crystal  system  theory  remark  electronic energy change of the reaction, ΔE [eV]  reaction free energy at 200 °C with each gas at 1 bar [eV]  reaction free energy at 300 °C with each gas at 1 bar [eV]  reaction free energy at 400 °C with each gas at 1 bar [eV]
reaction Ru(acac)3(g) + 15/2 O2(g) → Ru(s) + 6 CO2(g) + 9 CO(g) + 21/2 H2(g)  acac: acetylacetonate  r²SCAN+rVV10//rev-vdW-DF2  this method missed its lab check, putting depositions too far uphill  -14.60  -28.14  -30.45  -32.78
reaction 2 WOCl4(g) + B2H6(g) → W(s) + WO2Cl2(g) + 2 BCl3(g) + 3 H2(g)  -  rev-vdW-DF2  this method missed its lab check, putting depositions too far uphill  -0.91  -3.06  -3.42  -3.79
reaction 1/2 [ScCl3]2(g) + 5/4 SiH3Cl(g) → ScSi(s) + 1/4 SiHCl3(g) + 7/2 HCl(g)  -  r²SCAN+rVV10//rev-vdW-DF2  this method missed its lab check, putting depositions too far uphill  3.98  2.88  2.66  2.44
overall reaction Ni(CH2CHCH2)2(g) + 6 O2(g) → Ni(s) + 6 CO2(g) + 5 H2(g)  -  rev-vdW-DF2  this method missed its lab check, putting depositions too far uphill  -24.52  -27.14  -27.55  -27.97
the reaction Cu(hfac)(cod)(g) + 1/2 N2H4(g) → Cu(s) + Hhfac(g) + cod(g) + 1/2 NHNH(g)  Hhfac: hexafluoroacetylacetone (enol), cod: 1,5-cyclooctadiene, hfac: hexafluoroacetylacetonate  rev-vdW-DF2  this method missed its lab check, putting depositions too far uphill  0.66  -0.27  -0.44  -0.61
formation of solid MoSi2 from MoBr4(g) and 3 SiH3Cl(g) with release of SiBr4(g), 3 H2(g) and 3 HCl(g)  -  optB88-vdW//rev-vdW-DF2  this method missed its lab check, putting depositions too far uphill  -0.94  -2.29  -2.55  -2.80
reaction MoO2(acac)2(g) + 3 BH3(g) → Mo(s) + 2 CH2CCHCCH(g) + 3 BH2OH(g) + 3 H2O(g)  acac: acetylacetonate  RPBE//rev-vdW-DF2  this method missed its lab check, putting depositions too far uphill  3.11  -0.45  -1.18  -1.90